DFT results

MS2 gives CdZnMoWO8 (P2) (remark: doubtful: it includes the strain energy of another functional's geometry) a mixing enthalpy with respect to P2 CdZnW2O8 and P2 CdZnMo2O8 of 2.417 meV atom⁻¹.